Relaxed structures from a DFT study of these cases:
- C on O's site with added H near the interface of amorphous HfO2 on amorphous InGaZnO4
- C on O's site near the interface of amorphous HfO2 on amorphous InGaZnO4

They can include metastable forms and reference structures, such as a clean host or a free molecule. Learned potentials proposed many of the starting structures, and made any amorphous part.

A periodic cell (CGa20HHf40In20O159Zn20, charge +1, net moment 2 μB), relaxed in r2SCAN:
261
Lattice="11 0 0 0 11 0 0 0 26.3517" pbc="T T T"
O 7.848 1.131 0.12
O 6.031 8.421 0.122
In 1.717 9.33 0.199
O 5.163 0.101 0.475
O 4.354 5.742 0.455
Ga 0.854 4.321 0.688
O 3.415 8.288 0.709
Zn 5.222 2.032 0.916
In 9.606 2.111 0.918
O 10.386 5.617 0.931
O 0.167 8.004 1.113
O 7.606 9.798 1.526
Zn 6.978 7.491 1.583
O 7.179 5.413 1.671
In 4.901 9.554 1.801
In 9.68 9.572 1.838
O 0.821 10.27 1.898
In 1.886 1.036 1.995
O 0.683 2.805 1.965
O 1.826 5.324 1.965
Zn 7.308 0.644 2.082
O 3.617 2.17 2.142
In 3.607 6.614 2.232
Ga 8.967 5.494 2.257
O 8.77 7.463 2.335
Ga 0.578 6.702 2.39
O 9.296 0.775 2.641
O 6.352 2.36 2.57
O 9.144 3.612 2.648
O 5.368 7.723 2.795
Zn 2.922 3.803 2.869
Zn 6.2 4.275 2.906
O 1.895 7.729 3.146
C 3.366 10.315 3.279
O 5.902 10.881 3.394
O 4.484 4.86 3.471
Zn 4.747 1.486 3.636
O 10.413 5.891 3.634
Ga 1.368 9.448 3.643
In 0.08 3.834 3.777
O 10.374 9.286 3.923
Zn 8.16 2.506 4
O 1.239 0.649 4.112
H 3.742 10.374 4.305
O 7.635 5.976 4.523
In 9.107 7.582 4.527
In 10.187 0.402 4.621
O 1.963 3.976 4.566
In 5.76 7.205 4.784
O 3.639 6.796 4.949
Ga 6.84 10.386 4.869
O 7.297 8.659 4.996
O 6.767 3.285 5.12
O 8.163 0.703 5.236
O 10.146 2.653 5.19
O 3.81 1.891 5.322
O 1.934 9.356 5.477
In 3.63 4.763 5.554
Ga 7.25 4.848 5.933
In 2.062 0.691 6.061
Ga 2.955 7.966 6.145
Zn 5.396 2.211 6.225
O 5.963 0.104 6.337
O 5.62 5.63 6.333
O 9.917 7.526 6.467
O 10.96 10.791 6.495
O 4.73 8.473 6.681
Zn 0.373 8.816 6.806
Ga 10.627 3.074 6.943
Ga 7.738 0.983 7.109
O 0.073 4.784 7.415
O 8.339 4.912 7.418
O 1.823 7.42 7.462
Ga 4.876 10.131 7.473
O 1.028 1.967 7.567
O 3.281 4.475 7.583
Ga 9.766 6.117 7.6
Zn 5.534 6.985 7.745
O 3.137 10.739 7.655
O 6.481 2.24 7.768
O 9.195 2.18 7.769
Zn 1.743 5.593 8.123
O 8.463 10.59 8.062
In 10.401 0.408 8.446
O 7.183 7.285 8.685
O 0.583 9.544 8.82
In 7.812 3.479 8.961
O 5.742 10.412 9.04
Zn 2.021 2.293 9.159
Ga 2.37 10.007 9.224
Ga 4.202 4.528 9.275
O 4.501 6.435 9.262
O 10.255 6.693 9.335
In 7.557 9.2 9.276
Zn 5.508 1.383 9.48
O 3.939 2.67 9.552
O 6.099 4.475 10.019
O 3.634 8.908 9.965
O 2.394 5.388 10.113
Ga 10.895 8.352 10.082
O 2.141 0.476 10.25
O 7.185 1.96 10.309
O 10.105 0.938 10.406
Ga 3.141 7.142 10.532
O 9.051 3.974 10.589
In 6.325 6.594 10.561
O 9.269 9.05 10.612
Ga 9.636 5.705 10.789
O 1.346 2.758 10.944
O 1.393 7.909 11.071
O 6.47 8.771 11.093
Ga 4.897 9.832 11.103
O 5.043 0.658 11.317
In 8.337 0.65 11.381
Zn 0.658 0.61 11.565
In 3.379 1.839 11.573
Ga 1.699 4.411 11.649
O 8.18 6.439 11.618
Zn 6.744 3.322 11.729
O 0.004 5.231 11.915
O 4.532 6.743 11.873
O 3.489 3.915 12.148
In 9.865 3.236 12.461
In 8.574 8.441 12.563
O 0.28 9.947 12.558
O 4.192 9.393 12.771
O 7.931 2.166 12.902
Ga 4.454 5.229 12.889
Ga 1.054 8.324 12.964
O 8.069 10.495 13.033
O 6.18 4.529 13.148
O 10.769 1.548 13.191
O 2.623 0.999 13.312
O 2.006 6.687 13.447
O 10.384 7.487 13.366
Zn 5.497 8.242 13.473
O 1.157 3.907 13.588
Zn 7.751 5.788 13.719
O 7.196 7.616 13.84
O 9.377 4.606 13.989
Zn 10.272 10.709 13.956
Hf 0.216 5.725 14.133
Zn 3.268 10.313 14.151
Hf 1.425 2.113 14.464
Hf 7.421 0.968 14.63
O 4.25 5.514 14.718
O 1.838 8.851 14.741
O 5.651 2.256 15.063
Hf 2.981 7.131 15.267
O 4.701 8.214 15.314
Hf 5.661 4.233 15.399
O 8.968 10.879 15.393
O 0.666 0.313 15.517
O 8.428 2.357 15.722
O 7.334 5.201 15.685
O 6.086 10.83 15.724
O 2.876 2.614 15.837
O 1.639 5.651 15.831
O 0.089 2.794 15.927
O 10.188 6.016 15.916
O 3.346 10.728 16.053
Hf 9.18 4.267 16.2
Hf 4.518 1.26 16.515
Hf 10 1.158 16.575
Hf 1.3 9.731 16.709
Hf 5.832 9.037 16.763
O 7.511 8.052 16.919
O 2.396 7.85 17.137
O 10.798 8.259 17.133
O 5.368 4.276 17.334
Hf 0.591 6.41 17.445
Hf 1.756 3.35 17.471
O 10.877 4.336 17.652
O 10.468 10.601 17.829
O 5.08 7.4 17.903
O 5.84 1.467 18.035
O 8.3 4.617 17.972
Hf 6.734 6.102 18.14
Hf 9.031 8.754 18.13
O 9.321 1.991 18.293
O 3.458 2.274 18.258
O 2.244 10.258 18.348
O 5.093 9.916 18.517
O 1.018 1.972 18.65
O 2.105 5.136 18.556
O 7.951 10.402 18.565
Hf 3.539 8.492 18.997
Hf 5.199 3.213 19.143
O 8.102 7.183 19.191
Hf 9.817 3.794 19.307
O 10.581 6.116 19.324
Hf 9.648 0.434 19.633
Hf 6.294 0.247 19.736
Hf 2.545 0.84 19.668
O 5.834 5.284 19.7
O 1.658 7.763 19.681
O 9.966 8.888 19.983
O 6.827 2.507 20.156
O 4.545 1.272 20.372
Hf 1.376 5.754 20.37
O 0.489 0.161 20.61
O 8.641 4.798 20.567
O 2.976 9.917 20.611
O 9.684 2.206 20.744
O 0.423 4.023 20.733
O 4.255 7.591 20.651
O 4.148 3.829 20.789
O 8.09 0.177 20.925
Hf 9.246 6.729 20.903
Hf 0.796 9.113 21.016
O 2.257 1.979 21.384
O 5.962 9.924 21.437
Hf 4.662 5.719 21.579
Hf 7.507 3.553 21.713
O 0.152 7.024 21.754
Hf 0.366 2.225 21.861
O 7.869 7.842 21.862
O 2.539 5.933 21.988
Hf 4.162 9.219 22.241
Hf 4.107 2.329 22.312
O 6.497 5.217 22.291
Hf 7.867 9.79 22.391
O 2.06 8.688 22.602
O 10.021 9.558 22.578
O 4.025 0.216 22.838
O 6.149 2.43 22.883
O 8.94 5.687 22.896
O 5.062 7.401 23.095
O 8.723 2.881 23.196
O 4.132 4.283 23.213
Hf 1.512 6.96 23.438
O 0.593 0.806 23.462
O 0.409 3.384 23.517
Hf 7.219 6.746 23.563
O 8.486 0.146 24.049
O 7.217 8.793 24.126
O 3.236 2.102 24.292
Hf 9.698 4.402 24.285
Hf 10.377 10.415 24.36
Hf 7.319 2.011 24.547
O 3.911 9.267 24.533
O 6.097 0.342 24.597
O 0.076 6.017 24.613
O 2.928 6.342 24.712
Hf 4.099 0.239 24.861
O 5.849 5.857 24.883
O 0.583 8.635 24.873
Hf 1.198 2.049 25.004
Hf 3.983 4.376 25.173
O 8.426 6.429 25.31
Hf 4.546 7.428 25.327
O 8.208 3.658 25.511
O 5.56 3.109 25.729
Hf 7.254 10.047 25.788
O 10.801 0.779 25.945
O 10.709 3.339 25.914
Hf 10.125 7.284 25.851
O 9.282 9.279 25.912
O 2.246 3.681 25.999
O 2.381 0.389 26.15
Zn 6.86 4.865 26.2

A periodic cell (CGa20HHf40In20O159Zn20, charge +3), relaxed in r2SCAN:
261
Lattice="11 0 0 0 11 0 0 0 26.3517" pbc="T T T"
O 7.892 1.043 0.07
O 6.077 8.292 0.117
In 1.858 9.237 0.143
O 5.137 10.976 0.373
Ga 0.823 4.363 0.651
O 4.379 5.285 0.664
O 3.472 8.057 0.71
In 9.541 2.22 0.856
Zn 5.209 1.829 1.033
O 10.376 5.682 0.951
O 0.148 8.167 1.186
Zn 6.918 7.252 1.545
In 1.608 1.094 1.601
Zn 3.472 3.945 1.69
In 4.933 9.362 1.69
O 7.335 9.884 1.711
O 7.167 5.279 1.764
O 0.576 2.874 1.902
O 1.803 5.336 1.921
In 9.462 9.488 1.876
O 1.862 10.145 2.048
Zn 7.466 0.738 2.058
O 3.441 2.078 2.091
Ga 8.949 5.454 2.304
Ga 0.554 6.716 2.333
O 8.713 7.457 2.319
O 6.506 2.286 2.413
O 9.501 0.609 2.514
In 3.598 6.528 2.462
O 9.173 3.579 2.664
O 5.409 7.563 2.798
Zn 6.179 4.079 3.058
O 1.868 7.583 3.26
C 4.548 10.701 3.388
O 4.378 4.61 3.471
H 3.585 0.189 3.575
O 10.406 5.899 3.609
Ga 1.442 9.32 3.628
In 0.169 3.866 3.745
O 10.51 9.3 3.852
O 5.494 0.208 4.018
Zn 2.902 2.414 3.961
O 1.347 0.957 4.082
Zn 8.302 2.574 4.131
In 9.198 7.558 4.535
In 10.343 0.448 4.56
O 7.715 6.001 4.59
O 1.927 3.923 4.734
In 5.873 7.221 4.806
O 7.389 8.715 4.801
O 3.743 6.797 4.864
O 6.758 3.332 5.018
Ga 6.999 10.423 4.954
O 2.458 9.583 5.147
O 8.274 0.742 5.19
O 10.155 2.706 5.171
O 3.685 1.921 5.639
In 3.644 4.784 5.558
Ga 7.266 4.837 5.958
Ga 3.072 8.058 6.012
In 2.107 0.573 6.136
Zn 5.471 2.114 6.056
O 5.646 5.632 6.32
O 6.126 0.056 6.437
O 0.102 10.659 6.422
O 9.889 7.526 6.5
O 4.856 8.449 6.63
Ga 10.671 3.096 6.938
Zn 0.342 8.753 6.939
Ga 7.798 0.994 7.176
O 1.847 7.491 7.229
O 0.089 4.812 7.426
O 8.355 4.882 7.427
Ga 4.951 10.082 7.511
O 0.995 1.905 7.593
O 3.293 4.592 7.588
Ga 9.746 6.109 7.64
O 6.521 2.283 7.685
O 3.186 10.586 7.686
O 9.246 2.171 7.759
Zn 5.572 6.949 7.769
O 8.566 10.547 8.014
Zn 1.756 5.681 8.09
In 10.475 0.409 8.438
O 7.238 7.275 8.681
O 0.613 9.521 8.85
In 7.819 3.474 8.971
O 5.815 10.414 9.063
Zn 2.031 2.302 9.151
Ga 4.203 4.546 9.283
O 4.545 6.448 9.294
O 10.292 6.713 9.346
In 7.617 9.193 9.282
Ga 2.41 9.975 9.289
Zn 5.511 1.406 9.451
O 3.944 2.682 9.515
O 6.115 4.466 10.037
O 3.693 8.898 10.005
O 2.399 5.434 10.099
O 2.142 0.48 10.241
Ga 10.912 8.368 10.152
O 7.205 1.932 10.273
O 10.122 0.921 10.399
O 9.089 3.974 10.569
In 6.36 6.592 10.578
Ga 3.185 7.149 10.59
O 9.286 9.059 10.643
Ga 9.661 5.706 10.793
O 1.362 2.768 10.932
O 1.435 7.941 11.096
O 6.516 8.767 11.099
Ga 4.957 9.844 11.129
O 5.049 0.68 11.291
In 8.357 0.641 11.38
Zn 0.667 0.609 11.573
In 3.381 1.845 11.566
Ga 1.713 4.423 11.632
O 8.207 6.434 11.628
Zn 6.734 3.299 11.724
O 0.025 5.236 11.918
O 4.569 6.75 11.909
O 3.512 3.933 12.098
In 9.868 3.231 12.45
In 8.582 8.44 12.589
O 0.287 9.946 12.565
O 4.246 9.417 12.792
O 7.932 2.162 12.886
Ga 4.471 5.218 12.898
Ga 1.07 8.33 12.993
O 8.078 10.498 13.041
O 10.772 1.547 13.191
O 6.193 4.513 13.157
O 2.629 0.996 13.306
O 10.403 7.483 13.369
O 2.028 6.686 13.453
Zn 5.513 8.225 13.491
O 1.187 3.903 13.582
Zn 7.769 5.776 13.717
O 7.213 7.601 13.859
O 9.395 4.595 13.987
Zn 10.273 10.709 13.96
Hf 0.235 5.716 14.127
Zn 3.282 10.316 14.153
Hf 1.428 2.11 14.457
Hf 7.427 0.958 14.628
O 4.258 5.492 14.726
O 1.855 8.844 14.754
O 5.658 2.241 15.06
Hf 2.997 7.111 15.275
O 4.715 8.195 15.328
Hf 5.683 4.22 15.389
O 8.971 10.871 15.404
O 0.666 0.299 15.527
O 8.438 2.351 15.72
O 7.348 5.199 15.69
O 6.094 10.819 15.73
O 2.879 2.598 15.837
O 1.65 5.636 15.834
O 0.101 2.782 15.933
O 10.2 6.011 15.91
O 3.351 10.71 16.062
Hf 9.19 4.261 16.188
Hf 4.519 1.246 16.505
Hf 10.004 1.147 16.581
Hf 1.307 9.719 16.707
Hf 5.839 9.032 16.766
O 7.519 8.042 16.944
O 2.4 7.836 17.148
O 10.802 8.254 17.149
O 5.386 4.275 17.33
Hf 0.593 6.397 17.434
Hf 1.758 3.336 17.463
O 10.881 4.331 17.649
O 5.081 7.391 17.912
O 10.458 10.594 17.858
O 5.844 1.449 18.033
O 8.309 4.621 17.971
Hf 6.75 6.105 18.126
Hf 9.043 8.747 18.151
O 9.326 1.994 18.303
O 3.462 2.258 18.253
O 2.25 10.238 18.357
O 2.113 5.124 18.549
O 5.096 9.901 18.534
O 7.956 10.395 18.596
O 1.022 1.957 18.659
Hf 3.541 8.476 18.982
Hf 5.212 3.201 19.106
O 8.106 7.178 19.208
Hf 9.804 3.811 19.295
O 10.593 6.103 19.335
Hf 9.635 0.446 19.642
Hf 6.297 0.232 19.732
Hf 2.53 0.83 19.654
O 5.85 5.277 19.7
O 1.671 7.747 19.707
O 9.976 8.839 20.03
O 6.821 2.483 20.153
O 4.536 1.25 20.367
Hf 1.392 5.734 20.356
O 0.457 0.152 20.64
O 8.639 4.806 20.577
O 2.945 9.893 20.633
O 4.13 3.819 20.733
O 0.43 4.005 20.713
O 4.27 7.593 20.663
O 9.628 2.235 20.771
Hf 9.258 6.741 20.905
O 8.096 0.157 20.956
Hf 0.813 9.09 21.037
O 2.242 1.955 21.393
Hf 4.704 5.689 21.525
O 5.959 9.91 21.46
Hf 7.539 3.516 21.695
Hf 0.345 2.248 21.836
O 0.177 6.993 21.783
O 7.869 7.833 21.898
O 2.564 5.897 21.986
Hf 4.119 2.318 22.23
Hf 4.162 9.191 22.207
O 6.523 5.194 22.299
Hf 7.851 9.783 22.421
O 2.071 8.638 22.65
O 10.032 9.512 22.676
O 3.985 0.201 22.809
O 6.156 2.405 22.869
O 8.965 5.702 22.895
O 4.182 4.272 23.138
O 5.07 7.362 23.116
O 8.708 2.911 23.256
Hf 1.536 6.886 23.421
O 0.493 0.835 23.501
O 0.425 3.427 23.483
Hf 7.237 6.711 23.571
O 8.508 0.139 24.062
O 7.204 8.769 24.159
O 3.252 2.177 24.257
Hf 9.664 4.445 24.314
Hf 10.368 10.408 24.398
O 6.122 0.29 24.52
Hf 7.307 1.986 24.546
O 3.94 9.243 24.552
O 0.1 6.028 24.67
Hf 4.111 0.257 24.794
O 2.969 6.251 24.773
Hf 1.205 2.096 24.936
O 0.56 8.643 24.933
O 5.833 5.773 24.959
Hf 4.022 4.248 25.076
Hf 4.565 7.4 25.232
O 8.47 6.397 25.291
O 8.22 3.607 25.623
O 5.544 2.935 25.736
O 10.735 3.392 25.848
Hf 7.177 10.041 25.798
Hf 10.121 7.307 25.886
O 2.368 0.331 25.957
O 9.204 9.301 26.023
O 2.29 3.618 26.084
O 10.941 0.845 26.164
Zn 6.719 4.665 26.325

A periodic cell (CGa20HHf40In20O159Zn20, charge +1), relaxed in r2SCAN:
261
Lattice="11 0 0 0 11 0 0 0 26.3517" pbc="T T T"
O 7.86 1.048 0.045
O 6.061 8.291 0.092
In 1.848 9.237 0.146
O 5.093 10.968 0.356
Ga 0.795 4.35 0.639
O 4.383 5.267 0.596
O 3.466 8.042 0.709
In 9.538 2.18 0.874
O 10.371 5.678 0.934
Zn 5.198 1.823 1.017
O 0.163 8.169 1.17
Zn 6.913 7.251 1.525
In 1.663 1.086 1.718
Zn 3.468 3.982 1.693
In 4.927 9.365 1.698
O 7.308 9.895 1.672
O 7.155 5.277 1.752
O 0.572 2.85 1.874
O 1.808 5.333 1.884
In 9.445 9.48 1.877
Zn 7.464 0.742 2.077
O 3.471 2.116 2.095
O 1.929 10.115 2.06
Ga 8.935 5.45 2.313
Ga 0.552 6.708 2.315
O 8.715 7.452 2.259
O 6.491 2.295 2.366
O 9.502 0.596 2.485
In 3.594 6.539 2.505
O 9.178 3.575 2.657
O 5.414 7.567 2.785
Zn 6.192 4.068 3.067
O 1.859 7.557 3.271
O 4.388 4.639 3.446
C 4.571 10.724 3.391
H 3.604 0.202 3.584
O 10.407 5.905 3.594
Ga 1.455 9.298 3.64
In 0.187 3.866 3.742
O 10.53 9.302 3.844
O 5.514 0.234 4.024
Zn 2.952 2.464 3.983
O 1.372 0.996 4.052
Zn 8.345 2.591 4.169
In 9.229 7.566 4.547
In 10.364 0.443 4.561
O 7.738 6.001 4.561
O 1.952 3.967 4.727
In 5.897 7.237 4.802
O 7.414 8.724 4.78
O 3.761 6.812 4.875
O 6.763 3.338 5.008
Ga 7.027 10.436 4.959
O 2.493 9.594 5.142
O 8.294 0.764 5.211
O 10.183 2.72 5.185
In 3.68 4.794 5.579
O 3.699 1.942 5.662
Ga 7.293 4.846 5.942
Ga 3.095 8.075 6.03
In 2.127 0.586 6.139
Zn 5.495 2.121 6.06
O 5.672 5.639 6.323
O 6.146 0.057 6.449
O 0.133 10.671 6.434
O 9.897 7.545 6.529
O 4.877 8.455 6.654
Ga 10.691 3.116 6.951
Zn 0.357 8.767 6.951
Ga 7.823 1.01 7.179
O 1.872 7.514 7.257
O 8.361 4.898 7.432
O 0.103 4.829 7.463
Ga 4.971 10.092 7.523
O 1.013 1.922 7.614
O 3.308 4.6 7.615
O 6.527 2.283 7.705
Ga 9.754 6.123 7.659
O 3.205 10.6 7.702
O 9.262 2.195 7.781
Zn 5.599 6.952 7.773
O 8.584 10.567 8.041
Zn 1.773 5.697 8.086
In 10.493 0.432 8.454
O 7.261 7.274 8.706
O 0.626 9.534 8.879
In 7.827 3.492 8.97
O 5.82 10.411 9.095
Zn 2.049 2.314 9.165
Ga 4.216 4.556 9.298
O 4.563 6.466 9.31
In 7.64 9.197 9.29
Ga 2.425 9.986 9.292
Zn 5.527 1.413 9.447
O 10.303 6.722 9.376
O 3.957 2.688 9.546
O 3.698 8.906 10.031
O 6.117 4.475 10.067
O 2.427 5.435 10.134
Ga 10.928 8.372 10.167
O 2.17 0.482 10.271
O 7.212 1.953 10.283
O 10.122 0.94 10.429
O 9.09 3.981 10.588
In 6.374 6.597 10.586
Ga 3.199 7.156 10.602
O 9.302 9.065 10.673
Ga 9.674 5.709 10.809
O 1.368 2.765 10.957
O 1.446 7.933 11.125
O 6.536 8.767 11.127
Ga 4.978 9.856 11.125
O 5.09 0.69 11.319
In 8.332 0.618 11.365
Zn 0.674 0.609 11.575
In 3.404 1.838 11.576
Ga 1.728 4.421 11.646
Zn 6.733 3.292 11.728
O 8.216 6.426 11.658
O 0.036 5.231 11.938
O 4.583 6.755 11.937
O 3.52 3.919 12.138
In 9.866 3.21 12.437
In 8.578 8.432 12.599
O 0.318 9.956 12.592
O 4.263 9.428 12.794
O 7.93 2.146 12.897
Ga 4.483 5.214 12.905
Ga 1.076 8.328 13.005
O 8.112 10.498 13.065
O 10.782 1.55 13.216
O 6.202 4.503 13.177
O 2.655 1 13.329
O 10.41 7.483 13.39
O 2.032 6.68 13.479
Zn 5.512 8.209 13.475
O 1.206 3.907 13.601
Zn 7.779 5.772 13.713
O 7.214 7.597 13.88
Zn 10.252 10.712 13.948
O 9.402 4.579 13.993
Hf 0.238 5.706 14.132
Zn 3.293 10.309 14.156
Hf 1.435 2.11 14.455
Hf 7.437 0.955 14.632
O 4.263 5.484 14.739
O 1.862 8.838 14.77
O 5.665 2.235 15.064
Hf 2.999 7.096 15.288
O 4.709 8.189 15.322
Hf 5.691 4.213 15.386
O 8.979 10.871 15.423
O 0.679 0.301 15.542
O 8.447 2.349 15.725
O 7.35 5.199 15.696
O 6.098 10.814 15.731
O 2.887 2.598 15.844
O 0.111 2.787 15.937
O 1.652 5.618 15.855
O 10.201 6.008 15.915
O 3.366 10.7 16.069
Hf 9.192 4.258 16.188
Hf 4.517 1.247 16.505
Hf 10.019 1.149 16.587
Hf 1.3 9.712 16.703
Hf 5.825 9.03 16.76
O 7.505 8.04 16.937
O 10.794 8.25 17.144
O 2.392 7.826 17.156
O 5.385 4.266 17.328
Hf 0.587 6.396 17.444
Hf 1.756 3.34 17.458
O 10.873 4.327 17.656
O 5.07 7.383 17.905
O 10.448 10.586 17.858
O 5.835 1.443 18.033
O 8.302 4.611 17.968
Hf 6.737 6.097 18.119
Hf 9.03 8.743 18.143
O 9.316 1.984 18.304
O 3.454 2.259 18.256
O 2.244 10.234 18.35
O 5.086 9.892 18.534
O 1.013 1.945 18.631
O 2.103 5.126 18.56
O 7.94 10.386 18.589
Hf 3.524 8.473 18.985
Hf 5.203 3.199 19.11
O 8.092 7.17 19.197
Hf 9.793 3.799 19.296
O 10.575 6.104 19.33
Hf 9.621 0.434 19.64
Hf 2.517 0.825 19.649
Hf 6.282 0.223 19.736
O 5.834 5.274 19.692
O 1.648 7.749 19.705
O 9.955 8.842 20.017
O 6.814 2.486 20.148
O 4.525 1.244 20.363
Hf 1.371 5.738 20.364
O 0.453 0.144 20.617
O 8.62 4.796 20.561
O 2.937 9.891 20.625
O 4.116 3.815 20.727
O 0.414 4.004 20.707
O 4.249 7.583 20.656
O 9.629 2.22 20.765
O 8.075 0.157 20.945
Hf 9.236 6.726 20.904
Hf 0.782 9.094 21.043
O 2.227 1.958 21.374
O 5.943 9.902 21.448
Hf 4.677 5.686 21.529
Hf 7.517 3.522 21.702
Hf 0.334 2.241 21.845
O 0.15 6.989 21.779
O 7.853 7.825 21.883
O 2.539 5.901 21.989
Hf 4.1 2.309 22.233
Hf 4.144 9.19 22.214
O 6.497 5.195 22.288
Hf 7.851 9.775 22.411
O 2.051 8.639 22.637
O 10.023 9.52 22.636
O 3.969 0.191 22.807
O 6.133 2.401 22.848
O 8.932 5.68 22.873
O 4.156 4.265 23.125
O 5.043 7.366 23.107
O 8.69 2.896 23.241
Hf 1.507 6.895 23.434
O 0.504 0.815 23.463
O 0.393 3.415 23.484
Hf 7.214 6.714 23.572
O 8.484 0.124 24.037
O 7.186 8.769 24.135
O 3.224 2.161 24.239
Hf 9.624 4.443 24.318
Hf 10.347 10.411 24.401
O 6.09 0.287 24.509
Hf 7.279 1.987 24.544
O 3.903 9.235 24.555
O 0.068 6.023 24.655
Hf 4.079 0.251 24.804
O 2.938 6.248 24.757
Hf 1.158 2.067 24.948
O 5.824 5.785 24.932
O 0.545 8.632 24.914
Hf 3.981 4.225 25.067
Hf 4.54 7.383 25.247
O 8.46 6.405 25.263
O 8.15 3.637 25.572
O 5.508 2.914 25.696
O 10.682 3.369 25.848
Hf 7.157 10.043 25.788
Hf 10.104 7.309 25.888
O 2.326 0.36 25.979
O 10.846 0.801 26.038
O 2.243 3.618 26.039
O 9.184 9.287 25.996
Zn 6.65 4.66 26.336
